compound	system	functional	spin population summed over all Nb atoms [electrons]	spin population summed over all O atoms [electrons]	spin population summed over all Zr atoms [electrons]
monoclinic ZrO2	defect pair of a Nb-for-Zr substitution and the O vacancy, charge state 0, total spin 1/2, O site with CN = 4 (avg. O–Zr 2.21 Å), point group ≈ C1	HSE06 hybrid DFT	0.80	0.18	0.02